DFT results

Task: estimate the r2SCAN+rVV10 on rescaled rev-vdW-DF2 geometries result for F in-diffusion at Si/Ti-terminated Ti5Si3(0001) (2.1 F nm⁻², initial state: lowest-energy site ≤ 2.15 Å deep, final state: lowest-energy site 2.15–4.3 Å deep) (remark: not checked against measurements; the slab may have a lower magnetic state; not fully relaxed).
Answer: overall energy barrier without zero-point correction 1.78 eV

Q: What does RPBE on rescaled rev-vdW-DF2 geometries give for inward diffusion of C at the Al-terminated NiAl(100) surface (1.5 C atoms/nm², from its most stable site on the surface to that up to 2.15 Å deep) (remark: not checked against measurements; the saddle leads to a state with a displaced host atom)?
A: The overall energy barrier without zero-point correction is 2.14 eV.

Task: estimate the r2SCAN+rVV10 on rescaled rev-vdW-DF2 geometries result for F out-diffusion at Si-terminated Mo3Si(110) (F coverage 10.3 atoms/nm² (7 per cell), most weakly bound atom moving from its most stable subsurface site (depth ≤ 2.15 Å) to its most stable surface site, the rest staying adsorbed) (remark: not checked against measurements; the saddle leads to a state with another adatom moved).
Answer: overall energy barrier without zero-point correction 0.24 eV

Q: What does BEEF-vdW on rescaled rev-vdW-DF2 geometries give for N in-diffusion at Ni/Si-terminated NiSi(010) (axis convention b < a < c, the least-bound N of an adlayer with θ(N) = 10.4 nm⁻² (6 per cell), other N atoms remaining on the surface, hop from the preferred adsorption site to the preferred site 0–2.15 Å deep) (remark: not checked against measurements; a lower route may have been missed; the saddle leads to a state with a displaced host atom)?
A: The overall energy barrier without zero-point correction is 1.47 eV.